DFT results

We ran MACE-MPA-0 (machine-learned potential) on Li<sub>2</sub>ScSbS<sub>4</sub> [C2/m] and found that its cell volume per atom is 19 Å^3/atom.

When a freestanding sheet of FeSe is calculated with DFT-PBEsol, the a is 3.620 Å, the mean nearest-neighbour (NN) spacing is 2.276 Å, the separation of the outermost nuclei along the surface normal is 2.761 Å and the mean nearest-neighbour (NN) distance of selenium for a coordination number of 4 is 2.276 Å.